DFT results

## hexagonal Al1 Hf4 N3 [P6_3/mmc, No. 194], interstitial He (He_i)
DFT (r2SCAN) results
binding energy Eb of one inserted He atom: -2.89 eV
volume change on inserting one He atom: 6.1 Å^3
change in total magnetic moment of the cell on adding one He atom: 0.00 μB

## rhombohedral N2 V3 [R-3c, No. 167], interstitial He (He_i)
DFT (r2SCAN) results
binding energy Eb of one inserted He atom: -3.99 eV
volume change on inserting one He atom: 4.4 Å^3
change in total magnetic moment of the cell on adding one He atom: 0.91 μB

## monoclinic Au2 Ba1 Zn3 [C2/m, No. 12], interstitial He (He_i)
DFT (r2SCAN) results
binding energy Eb of one inserted He atom: -0.56 eV
volume change on inserting one He atom: 7.0 Å^3
change in total magnetic moment of the cell on adding one He atom: 0.00 μB

## cubic Mn1 Ni7 [Fm-3m, No. 225], interstitial He (He_i)
DFT (r2SCAN) results
binding energy Eb of one inserted He atom: -4.49 eV
volume change on inserting one He atom: 8.4 Å^3
change in total magnetic moment of the cell on adding one He atom: 0.40 μB

## Hf5Al2C3 [R-3m], interstitial He
DFT (r2SCAN) results
binding energy Eb of one inserted He atom: -1.74 eV
volume change on inserting one He atom: 4.4 Å^3
change in total magnetic moment of the cell on adding one He atom: 0.00 μB

## Fe5Al [C2/m], interstitial He
DFT (r2SCAN) results
binding energy Eb of one inserted He atom: -4.09 eV
volume change on inserting one He atom: 8.7 Å^3
change in total magnetic moment of the cell on adding one He atom: 0.49 μB

## MgZn4Te5 [P3m1], interstitial He
r2SCAN+rVV10 results
binding energy Eb of one inserted He atom: -0.32 eV
volume change on inserting one He atom: 3.3 Å^3
change in total magnetic moment of the cell on adding one He atom: 0.00 μB

## Cu8Ge3 [C2/m], interstitial He
DFT (r2SCAN) results
remark: for that concentration alone, with the framework broken
binding energy Eb of one inserted He atom: -1.29 eV

## orthorhombic Cu1 Ga3 Sc4 [Amm2, No. 38], interstitial He (He_i)
DFT (r2SCAN) results
remark: in a cell of 16 atoms
binding energy Eb of one inserted He atom: -1.70 eV
volume change on inserting one He atom: 5.3 Å^3

## monoclinic tridymite (SiO2) [Cc], interstitial He
DFT (r2SCAN) results
binding energy Eb of one inserted He atom: -0.04 eV
volume change on inserting one He atom: 3.7 Å^3
change in total magnetic moment of the cell on adding one He atom: 0.00 μB

## triclinic N16 Zr15 [P-1, No. 2], interstitial He (He_i)
DFT (r2SCAN) results
binding energy Eb of one inserted He atom: -0.67 eV
volume change on inserting one He atom: 1.5 Å^3
change in total magnetic moment of the cell on adding one He atom: 0.00 μB

## orthorhombic Al1 Gd3 O6 [Cmc2_1, No. 36], interstitial He (He_i)
DFT (r2SCAN) results
binding energy Eb of one inserted He atom: -0.95 eV
volume change on inserting one He atom: 3.0 Å^3
change in total magnetic moment of the cell on adding one He atom: 0.00 μB